We ran HSE12s on Mg4SSe2Te [C222] (+1.6% uniaxial strain along [001], other dimensions held) and found that its computed band gap is 3.17 eV.
We ran PBEsol on tetragonal Co₄Ni₄N [I4/mmm] (+2.4% uniaxial strain along [001]) and found that its computed band gap is 0.00 eV.
When rhombohedral MgGdPd₄In₂ [R3̄m] is calculated with PBEsol, the magnetic moment is 0.88 μB per atom.
When orthorhombic KCNS (+3% uniaxial strain along [100], other dimensions held) is calculated with LDA (remark: doubtful), the hole mass (harmonic mean over directions) is 1.394 m_e.
We ran LDA on triclinic C₄H₉NO₂Se [P1̄] and found that its computed band gap is 3.74 eV.
We ran r2SCAN+rVV10 on trigonal Zr₂TiSe₆ [P3̄1m] and found that its formation energy is -1.47 eV per atom.
We ran r2SCAN0 on orthorhombic MgSc₂O₄ [Cmce] and found that its computed band gap is 6.32 eV.
When BaSrFe4O8 [P-31m] is calculated with PBEsol+DMFT (remark: not the ground state), the largest lasting moment of a d shell in the paramagnet is 4.650 μB and the largest instantaneous moment of a d shell is 4.681 μB.
When GaAsAl4N2P4 [Cm] is calculated with PBEsol, the bulk modulus is 90 GPa.
When monoclinic ordered InSe₀.₂₅S₀.₇₅ [Cm] is calculated with rev-vdW-DF2, the formation energy is -0.56 eV per atom.
When monoclinic Pt₂Cu₄Al [C2/m] is calculated with PBEsol, the mean distance from the Pt site to its 12 nearest neighbours is 2.669 Å.
We ran r2SCAN on Ca2MgSi2O7 [P-421m] and found that its onset of strong absorption (10 per μm) is 6.557 eV, its reflectance at 589 nm is 6.385 %, its refractive index at 589 nm is 1.676, its extinction coefficient at 589 nm is 0.000, its refractive index at 193 nm is 2.009 and its extinction coefficient at 193 nm is 0.123. When Ca2MgSi2O7 (P-421m) is measured, the refractive index is 1.63 (akermanite, at 589 nm, single value for birefringent crystal).
We ran BEEF-vdW on monoclinic La₃YAu₄Ge₄ [C2/m] and found that its formation energy is -0.81 eV per atom.
When trigonal BaTaCoO₆ [P312] is calculated with LDA (remark: doubtful: it includes the strain energy of another functional's geometry), the formation energy is -2.34 eV per atom.
When monoclinic Mg₂CdZnO₄ [Pm] is calculated with PBEsol+D3, the formation energy is -2.02 eV per atom.
We ran HSE06 on monoclinic Mg₂CdZnTe₄ [Cm] and found that its computed band gap is 2.37 eV.
We ran PBEsol on orthorhombic MnFeZn₄ [Immm] and found that its magnetic moment is 0.86 μB per atom.
We ran r2SCAN on cubic Ba₂IrN₆ [Fm3̄m] (on the lattice of Ba2IrO6) and found that its mean distance to the nearest neighbour is 2.148 Å.
We ran r2SCAN on MgBePb2P4 [I-4] and found that its volume is 23.5 Å³ per atom.
We ran rMS-RPBEl on trigonal ScHf₃C₂Te₂ [P3̄m1] (P-3m1 order with 17% unlike pairs) (remark: doubtful: it includes the strain energy of another functional's geometry) and found that its formation energy is -0.90 eV per atom.
We ran TM on monoclinic ordered WTe₁.₇₅S₀.₂₅ [Pm] and found that its density of states within about 0.4 eV of the Fermi level is 0.264 states/eV per atom.
When orthorhombic Sr₂CaSe₃ [Cmcm] is calculated with HSE06, the lattice constant a is 12.74 Å, the lattice constant b is 7.356 Å, the lattice constant c is 7.555 Å, the density is 4.241 g/cm³, the mean distance to the nearest neighbour is 3.064 Å and the shortest distance from Se to its first shell of neighbours is 3.030 Å.
When orthorhombic ordered VS₀.₅Se₁.₅ [Pmm2] is calculated with HSE06+D3(BJ), the magnetic moment is 0.33 μB per atom.
We ran r2SCAN+SOC on tetragonal RuPd₃Ge₂Si₂ [P4mm] and found that its magnetic moment is 0.07 μB per atom.